Simulation summary

compound, symmetry, functional, net magnetic moment [μB/atom]
Zr3Nb2Si3C, P63/mcm, r²SCAN, 0.00
Sr2AuAs, Fm-3m, r²SCAN, 0.00
SrGaSn, P63/mmc, r²SCAN, 0.00
BaHg2Sn2, P4/nmm, r²SCAN, 0.00
ThNiSi2, "Cmcm, orthorhombic", r²SCAN, 0.00
BiCrS3, "Cmcm, orthorhombic", PBE, 0.00
CaCrSiO4, "F222, orthorhombic", r2SCAN+rVV10, 0.00
Y4Pt3, I-43d, PBE, 0.00
KNaSi8, "Pm, monoclinic", r2SCAN+rVV10, 0.00
Ba3Os2O9, "R-3m, rhombohedral", PBE, 0.00
Ti5MoSb2, Pmmm, PBEsol, 0.00
RbK2PdF5, "P4/mbm, tetragonal", r²SCAN, 0.00